Calculated properties

surface reaction HCOOH_ads → COOH_ads + H_ads on Mo(110) with 7.1 × 10¹⁴ cm⁻² of preadsorbed F, supercell area of 1.12 nm² / r2SCAN+rVV10//rev-vdW-DF2 (remark: not checked against measurements; the layer rearranges into a higher form than its reference, and a lower one may exist) / surface reaction energy ΔE, each adsorbate in its own cell -0.08 eV
dissociation of adsorbed O3 into adsorbed O2 and O on Cu(111) / optB88-vdW//rev-vdW-DF2 (remark: not checked against measurements) / surface reaction energy ΔE, each adsorbate in its own cell -1.66 eV
reaction Ru(C6H6)* → Ru(cyclo[CCHCHCHCHCH])* + H* on Ru(10-11) / rev-vdW-DF2 (remark: this method puts whole depositions too far uphill) / surface reaction energy ΔE, each adsorbate in its own cell -0.31 eV
reaction CH2CO* + O* → CHCO* + OH* on the Ni(111) surface / rev-vdW-DF2 (remark: not checked against measurements) / surface reaction energy ΔE, each adsorbate in its own cell -0.20 eV
a-Al2O3 (7.2 OH/nm²), reaction Mo(cht)(CO)3 → Mo(cht)(CO)2* + CO (Mo(cht)(CO)3 = tricarbonyl(cycloheptatriene)molybdenum) at a full inhibitor layer of acetylacetone (enol) (bound by Hacac + OH* → C5H7O2* + H2O; 3.6 per nm²), surface cell area 1.11 nm² / r2SCAN+rVV10 (remark: not checked against measurements; a surface atom is drawn up, over an unknown barrier; one patch of a glass that a learned potential made; the slab has a lower form) / adsorbed-product state energy with respect to the isolated reactants 1.62 eV / reaction energy from the separated reactants to the separated products 1.94 eV
NO* → N* + O* on Al-terminated γ-TiAl(110) / rev-vdW-DF2 (remark: not checked against measurements) / surface reaction energy ΔE, each adsorbate in its own cell -3.67 eV
a-SiO2 (4.1 OH/nm²), reaction [C5H15N2Si]* + Ru(tmm)(CO)3 → [C5H15N2Si]Ru(tmm)(CO)2* + CO (Ru(tmm)(CO)3 = tricarbonyl(trimethylenemethane)ruthenium) at a full inhibitor layer of tris(dimethylamino)(methyl)silane (bound by SiMe(NMe2)3 + H* → SiC5H15N2* + C2H7N; 1.4 per nm²), less one molecule per cell,, surface cell area 1.45 nm² / r2SCAN+rVV10 (remark: not checked against measurements; one patch of a glass that a learned potential made; the slab has a lower form) / adsorbed-product state energy with respect to the isolated reactants 0.76 eV / reaction energy from the separated reactants to the separated products 1.01 eV
cyclo[CH2CH2CH2CH2CH2CH]* → cyclo[CH2CH2CH2CH2CHCH]* + H* on N/Ti-terminated TiN(100) / optB88-vdW//rev-vdW-DF2 (remark: not checked against measurements) / surface reaction energy ΔE, each adsorbate in its own cell 0.57 eV
native cobalt oxide, modelled as wurtzite CoO(0001) with 5.7 bridging OH/nm², reaction Hf(NEtMe)4 → Hf(NEtMe)3* + NEtMe* (with further changes of bonds; Hf(NEtMe)4 = tetrakis(ethylmethylamido)hafnium), surface cell area 1.40 nm² / optB88-vdW//r2SCAN+rVV10 (remark: not checked against measurements; other bonds change too; this method nearly closes the oxide's gap) / energy change from isolated reactants to adsorbed products, surface annealed -2.82 eV
the reaction MoF6* + SiH3* → MoF5* + SiH3F* on Si-terminated tetragonal MoSi2(112) / rev-vdW-DF2 (remark: this method puts whole depositions too far uphill) / surface reaction energy ΔE, each adsorbate in its own cell -0.08 eV
reaction Mo(N(CH3)2)N* → Mo(N(CH3)2)* + N* on Mo/N-terminated β-Mo2N(001) / r2SCAN+rVV10//rev-vdW-DF2 (remark: this method puts whole depositions too far uphill) / surface reaction energy ΔE, each adsorbate in its own cell 0.63 eV
clean (001) surface of C54-type TiSi2, reaction HfCp2Me2 → Hf(C5H5)Me2* + C5H5* (HfCp2Me2 = bis(cyclopentadienyl)dimethylhafnium), surface cell area 1.57 nm² / rev-vdW-DF2//r2SCAN+rVV10 (remark: not checked against measurements; other bonds change too; the slab has a lower form) / adsorbed-product state energy with respect to the isolated reactants -2.47 eV
the reaction Ni(acac)2* → Ni(acac)* + acac* on Ni/Si-terminated NiSi(111), acac: acetylacetonate / rev-vdW-DF2 (remark: this method puts whole depositions too far uphill; an adsorbed state has a lower form, perhaps behind a barrier) / surface reaction energy ΔE, each adsorbate in its own cell -2.69 eV
AlH3I_ads → AlH2I_ads + H_ads on aluminum-terminated Al3Ta(110) / optB88-vdW//rev-vdW-DF2 (remark: this method puts whole depositions too far uphill) / surface reaction energy ΔE, each adsorbate in its own cell 0.14 eV
HfO2 in non-crystalline form, reaction Hf-O + HF → Hf-F + H-O of one molecule with one Hf-O bond, lowest-lying among such bonds considered / rev-vdW-DF2 on r2SCAN+rVV10 geometries (remark: the same calculation in r2SCAN+rVV10 missed its lab check on reaction energies; a learned potential made the glass; the search is unsure in glasses with a metal; the attacked bond doesn't fully break) / ΔEr with respect to the isolated gas molecule and the empty glass host (exothermic if < 0) -1.38 eV
Si(001)-(2×1):H surface with SB steps of the rebonded type, bare only at the reaction site, reaction BH2* + H* → BH* + H2(g) (elimination from an adsorbed fragment; the group's H leaves with the other site's H) at two neighbouring rebonded atoms at a step's foot (Si-BH2 and Si-H), 4.73 nm² supercell / r2SCAN+rVV10 (remark: not checked against measurements; a state with two lone dangling bonds may have a lower, spin-polarized form; other bonds change too; the initial surface has a lower form; the path's product lies well above the lowest; the surface rearranged as it relaxed) / energy change of reaction, final state = separated products 1.55 eV
a-Si3N4 surface bearing 4.3 NH2 groups and 4.3 NH groups per nm², reaction N-H* + Hf(MeCp)2Me(OMe) → N-Hf(MeCp)2Me* + MeOH (Hf(MeCp)2Me(OMe) = methoxo(methyl)bis(methylcyclopentadienyl)hafnium) at a full inhibitor layer of acetylacetone (enol) (bound by Hacac + NH2* → C5H7O2* + NH3; 3.4 per nm²), less one molecule per cell,, surface cell area 1.16 nm² / optB88-vdW//r2SCAN+rVV10 (remark: not checked against measurements; its edge-sharing tetrahedra may be unusually reactive; one patch of a glass that a learned potential made; the slab has a lower form) / reaction energy from the separated reactants to the separated products 1.39 eV
the reaction Ir(EtCp)(chd)* → Ir(chd)* + (EtCp)* on Ir(211), chd: 1,3-cyclohexadiene / optB88-vdW//rev-vdW-DF2 (remark: this method puts whole depositions too far uphill) / surface reaction energy ΔE, each adsorbate in its own cell -1.41 eV
dissociation of adsorbed CH2CHC into adsorbed CHCHC and H on Rh(111) / r2SCAN+rVV10//rev-vdW-DF2 (remark: not checked against measurements; the slab's lower magnetic state isn't used) / surface reaction energy ΔE, each adsorbate in its own cell -0.09 eV
AlH(CH3)2F* + RhF5* -> Al(CH3)2F* + RhHF5* on Al/Rh-terminated RhAl (110) / RPBE//rev-vdW-DF2 (remark: this method puts whole depositions too far uphill; a pose with a barely broken bond is lower; the surface itself rearranges) / surface reaction energy ΔE, each adsorbate in its own cell 1.59 eV
cyclo[CH2CH2CH2CH2CH2CH2CHCH]* → cyclo[CH2CH2CH2CHCH2CH2CHCH]* + H* on Al/Ir-terminated IrAl(110) / optB88-vdW//rev-vdW-DF2 (remark: not checked against measurements) / surface reaction energy ΔE, each adsorbate in its own cell 0.51 eV
the reaction SiF2N(CH3)2* → SiFN(CH3)2* + F* on Si-terminated NiSi2(111) / rev-vdW-DF2 (remark: not checked against measurements) / surface reaction energy ΔE, each adsorbate in its own cell -0.04 eV
amorphous hydrogenated silicon carbonitride (a-SiCN:H) containing 39 at.% hydrogen (Si36N22C28H54 model), reaction Si-H + HF → Si-F + H2 of one molecule with one Si-H bond, at one 1.5 Å Si–H bond selected for a low transition-state energy, attacked Si coordinated by 1 H, 2 N and 1 C, leaving H by 1 Si / r2SCAN+rVV10 (remark: this method missed its lab check on reaction energies; the glass is a bond-switching model) / overall reaction energy from the separated molecule and glass to the reacted glass and gaseous by-product (negative if exothermic) -1.65 eV
a-MoO3 with 4.1 OH/nm² (Mo native oxide model), reaction [C6H6N]* + MoO2Cl2 → Cl* + [C6H6N]MoO2Cl at a full inhibitor layer of aniline (bound by aniline + OH* → C6H6N* + H2O; 2.7 per nm²), surface cell area 1.46 nm² / HSE06-D3(BJ)//r2SCAN+rVV10 (remark: not checked against measurements; one patch of a glass that a learned potential made) / adsorbed-product state energy with respect to the isolated reactants -0.88 eV / reaction energy from the separated reactants to the separated products 0.29 eV